{"formula": "Al(CH3)3* → Al(CH3)2* + CH3* on PF3-precovered (3.3 nm⁻²) Al/Co-terminated CoAl(110)", "case": "A = 0.91 nm²", "xc": "rev-vdW-DF2", "remark": "this method missed its lab check on clean surfaces' barriers; an adsorbed state may be short-lived; no saddle, as the path falls straight to the products; DFT didn't follow the whole path", "ΔE from the separately adsorbed products to the top of the proposed path [eV]": 1.23}
{"formula": "dissociation of adsorbed SiH2I2 into adsorbed SiH2I and adsorbed I on the Si-terminated (111) surface of CoSi2 precovered with 3.4 ethylcyclopentadienyl (EtCp) per nm²", "case": "A = 1.49 nm²", "xc": "optB88-vdW//rev-vdW-DF2", "remark": "the same calculation in rev-vdW-DF2 missed its lab check on clean surfaces' barriers; the layer rearranges into a higher form than its reference, and a lower one may exist; the layer has a lower arrangement that the search missed; a lower path may have been missed; no saddle, and the path may rise further", "ΔE from the separately adsorbed products to the top of the proposed path [eV]": 3.01}